Simulation summary

formula, symmetry, theory, bulk modulus [GPa]
KAg3HfSe4, P-43m, GAM, 21
Ga7P3As2Sb2, R3m, DFT-PBEsol, 67
HfTiMn4, F-43m, DFT-PBEsol, 217
NbB3, R-3m, DFT-PBEsol, 248